Calculated properties

1. CsRbCdPb (space group P2_1/m): DFT (r2SCAN) shear elastic modulus 5.6 GPa, Young's modulus 14.4 GPa, Poisson ratio 0.30, crystal density 4.91 g/cm³, bulk modulus 11.7 GPa, universal anisotropy index A^U 1.8